{"formula": "Ta3NbC2N2", "sg": "P3m1", "xc": "r2SCAN+rVV10", "near-Fermi-level density of states (DOS, window half-width ≈ 0.4 eV) [states/eV per atom]": 0.538}
{"formula": "Ba2SrCa", "sg": "P4mm", "case": "(110) surface, 16.9 Å film", "xc": "HISS+SOC", "work function φ [eV]": 2.6}
{"formula": "Ca2La2AlGaS8", "sg": "Pm", "xc": "HSE", "remark": "doubtful: the cell and its end members may not have kept one structure", "mixing energy relative to CaLaAlS4 and CaLaGaS4 in the P21/m structure [meV per atom]": 0.109}
{"formula": "Ba2ScO4", "sg": "No. 139", "case": "(100) facet, 4.1 Å slab", "xc": "MACE-MPA-0 (machine-learned potential)", "surface energy per unit area [J/m^2]": 0.6}
{"formula": "beta-USi2", "xc": "LDA", "near-Fermi-level density of states (DOS, window half-width ≈ 0.2 eV) [states/eV per atom]": 1.960, "Fermi-surface average of v_F [10⁵ m/s]": 1.661, "DOS spin polarization near E_F [%]": 41.01, "maximum atom-resolved spin moment [μ_B]": 1.077}
{"formula": "MnAl6", "sg": "No. 63", "case": "Cd-on-Mn substitution, 1 out of 6", "xc": "HSE", "near-Fermi-level density of states (DOS, window half-width ≈ 0.4 eV) [states/eV per atom]": 0.254}
{"formula": "Sc2PbHfO6", "sg": "R3", "xc": "DD-RSH-CAM", "computed width of the largest electronic gap close to E_F [eV]": 5.022, "computed HOMO-LUMO gap [eV]": 5.022}
{"formula": "Ru3PtGeSi3", "sg": "No. 99", "case": "(110) facet, 4.2 Å slab", "xc": "GGA-PBEsol", "surface energy per unit area [J/m^2]": 1.4}
{"formula": "BaAu4In6", "sg": "P-6m2", "case": "Ag substituting for In (11-fold site), 1 in 18", "xc": "TM", "near-Fermi-level density of states (DOS, window half-width ≈ 0.4 eV) [states/eV per atom]": 0.366}
{"formula": "InCrGaF6", "sg": "No. 5", "case": "neutral F vacancy (site 3 of 3), 27-atom supercell, referenced to the pure elements", "xc": "r2SCAN+rVV10", "remark": "doubtful: it includes the strain energy of another functional's geometry", "formation enthalpy [eV]": 4.6}
{"formula": "Pt2Se3Te", "sg": "No. 10", "case": "Br-on-Te substitution, 1 out of 4", "xc": "r2SCAN+rVV10", "lattice parameter a [Å]": 6.571, "unit-cell parameter b [Å]": 3.790, "unit-cell parameter c [Å]": 10.65, "average distance from the impurity site to the 3 nearest atoms [Å]": 2.699, "per-atom volume change ΔV/V_0 [%]": 0.388}
{"formula": "PtZn8", "sg": "No. 139", "xc": "PET-OMat-S (machine-learned potential)", "ΔE_f [eV per atom]": -0.1}
{"formula": "Sr2V2O7", "sg": "No. 12", "case": "Nb-on-vanadium substitution, 1 out of 6", "xc": "r2SCAN+rVV10", "substitutional energy [eV]": -0.5}
{"formula": "Sc2CrH6", "sg": "No. 225", "case": "neutral H vacancy, 36-atom supercell, referenced to the pure elements", "xc": "SevenNet-l3i5 (machine-learned potential)", "formation enthalpy [eV]": 1.0}
{"formula": "TaNbSi2P2", "sg": "P4mm", "case": "S substituting for P (next to 4 Nb, 4 P and 1 Ta), 1 in 16", "xc": "r2SCAN+SOC", "near-Fermi-level density of states (DOS, window half-width ≈ 0.4 eV) [states/eV per atom]": 0.222}
{"formula": "In8Se7S", "sg": "No. 156", "xc": "HSE06+D3(BJ)", "computed width of the largest electronic gap close to E_F [eV]": 1.182, "computed HOMO-LUMO gap [eV]": 1.182}
{"formula": "Ti2Ir2Sn", "sg": "P4/mbm", "case": "neutral Sn vacancy, 30-atom cell", "xc": "HSE12s", "near-Fermi-level density of states (DOS, window half-width ≈ 0.4 eV) [states/eV per atom]": 0.381}
{"formula": "Rb2NaIrBr6", "sg": "No. 164", "xc": "r²SCAN", "computed energy gap [eV]": 2.1}
{"formula": "ZrInSn", "sg": "No. 63", "case": "neutral Zr vacancy, 36-atom supercell, referenced to the pure elements", "xc": "r²SCAN", "formation enthalpy [eV]": 2.0}
{"formula": "CaIrIn4", "sg": "No. 51", "case": "(001) facet, 14.9 Å slab", "xc": "r2SCAN+SOC", "remark": "doubtful: it includes the strain energy of another functional's geometry", "surface energy per unit area [J/m^2]": 0.9}
{"formula": "Ti2Ge", "sg": "No. 129", "xc": "HSE", "near-Fermi-level density of states (DOS, window half-width ≈ 0.2 eV) [states/eV per atom]": 0.646}
{"formula": "NiAgSe3", "sg": "No. 12", "xc": "GGA-PBEsol", "bulk modulus B [GPa]": 90}
{"formula": "Ga3BNP3", "sg": "Amm2", "case": "neutral N vacancy, 48-atom cell", "xc": "AK13", "computed width of the largest electronic gap close to E_F [eV]": 0.620, "computed HOMO-LUMO gap [eV]": 0.000}
{"formula": "CaCo2SiP", "sg": "I4mm", "case": "(100) surface, 3.8 Å film", "xc": "r²SCAN", "computed energy gap [eV]": 0.0}
{"formula": "Sn3S4Se2", "case": "neutral Sn vacancy in a sheet, 36-atom cell", "xc": "optB86b-vdW", "remark": "doubtful", "electron affinity [eV]": 5.2}
{"formula": "Sc3Rh", "sg": "No. 62", "case": "Ti-on-Sc substitution (12-fold site), 1 out of 24", "xc": "r2SCAN+rVV10", "substitutional energy [eV]": 0.6}
{"formula": "TaW6", "sg": "No. 139", "case": "Mn-on-W substitution (site 3 of 3), 1 out of 30", "xc": "GGA-PBEsol", "lattice parameter a [Å]": 3.160, "unit-cell parameter c [Å]": 22.16, "average distance from the impurity site to the 8 nearest atoms [Å]": 2.709, "per-atom volume change ΔV/V_0 [%]": -0.718}
{"formula": "TaMoS3Te", "sg": "No. 10", "case": "In-on-Mo substitution, 1 out of 4", "xc": "rVV10", "substitutional energy [eV]": 3.0}
{"formula": "CaAg2GeS4", "sg": "No. 23", "case": "(100) facet, 6.8 Å slab", "xc": "r²SCAN", "ionisation energy [eV]": 6.0}
{"formula": "Sr4Mg3Zn2", "sg": "C2/m", "case": "(110) surface, 8.5 Å film", "xc": "r²SCAN", "work function φ [eV]": 2.6}
{"formula": "Cs2KMoF6", "sg": "Fm-3m", "xc": "r²SCAN", "maximum atom-resolved spin moment [μ_B]": 1.972}
{"formula": "Hf4AuC2P", "sg": "No. 187", "xc": "PET-OMAD-S (machine-learned potential)", "ΔE_f [eV per atom]": -1.0}